Sr3MgOs2Si3 (P4/nmm) by DFT (PBEsol) → net spin moment 0.00 μB per atom
Zn10Ti19O48 (C2, #5) by HSE06 hybrid DFT → net spin moment 0.00 μB per atom
WRh (Pmma) by DFT (PBEsol) → net spin moment 0.00 μB per atom
Na2Zn2O3 (P43212) by r2SCAN meta-GGA → net spin moment 0.00 μB per atom
Rb31SrLaTi7O32 (P1, #1) by r2SCANh → net spin moment 0.00 μB per atom
PbPt35S36 (Pmm2, #25) by r2SCANh → net spin moment 0.00 μB per atom
CuAl3PN5 (C222_1, #20) by r2SCAN meta-GGA → net spin moment 0.00 μB per atom
PbCdO2 (C2/c, #15) by r2SCAN meta-GGA → net spin moment 0.00 μB per atom
Y9Al (Cmmm, #65) by r2SCAN meta-GGA → net spin moment 0.00 μB per atom
half-Heusler TaFeSb by r2SCAN+rVV10 → net spin moment 0.00 μB per atom
Ru3Nb5O16 (Cmm2, #35) by r2SCAN meta-GGA (remark: the magnetic order is undecided) → net spin moment 0.04 μB per atom
Co7Al4Te2 (P4mm, #99) by r2SCAN meta-GGA (remark: the magnetic order is undecided) → net spin moment 0.33 μB per atom
Mg4Co2Rh5As3P3 (P4/mmm, #123) by r2SCAN meta-GGA → net spin moment 0.00 μB per atom
Mg2Hf3N (R3m, #160) by r2SCAN meta-GGA (remark: the magnetic order is undecided) → net spin moment 0.11 μB per atom
Pd3Pb3Bi4 (R-3) by r2SCAN+rVV10 → net spin moment 0.00 μB per atom
Ag8NbP7N16 (C2) by r2SCANh → net spin moment 0.00 μB per atom
VNiB3 (I4_1/amd, #141) by r2SCAN meta-GGA → net spin moment 0.00 μB per atom
BaSc2Ta2N5 (R-3m) by r2SCAN+rVV10 → net spin moment 0.00 μB per atom
Cu2TeBr (R3m, #160) by rev-vdW-DF2 → net spin moment 0.00 μB per atom
zircon-type thorium germanate by HSE06 hybrid DFT → net spin moment 0.00 μB per atom
TaSe2 (P-62c) by r2SCAN+D4 (remark: the magnetic order is undecided) → net spin moment 0.26 μB per atom
trechmannite (AgAsS2) by r2SCAN+rVV10 → net spin moment 0.00 μB per atom
Mg4Ru3Pt9 (Pm-3m) by r2SCAN meta-GGA → net spin moment 0.00 μB per atom
LiSr2BiTe (P63/mmc) by r2SCAN+rVV10 → net spin moment 0.00 μB per atom
Lu12Zr10GeSiO42 (P1) by r2SCAN meta-GGA → net spin moment 0.00 μB per atom
tritin tetroxide (P4_2/mbc, #135) by HSEsol → net spin moment 0.00 μB per atom
stannous tungstate (Pbcn, #60) by r2SCAN+rVV10 → net spin moment 0.00 μB per atom
Cs2Sr2TiTa2O10 (Fmm2, #42) by r2SCAN meta-GGA → net spin moment 0.00 μB per atom
BaZr2Si2O (Pmmn, #59) by r2SCAN meta-GGA → net spin moment 0.00 μB per atom
Be3Ga2Si6O18 (P6/mcc, #192) by DFT (PBEsol) → net spin moment 0.00 μB per atom
BaNdGaO4 (P2_12_12_1, #19) by r2SCAN+U (remark: 4f moments left out) → net spin moment 0.00 μB per atom
KSrPtIrO6 (P2_1/m, #11) by r2SCAN meta-GGA → net spin moment 0.00 μB per atom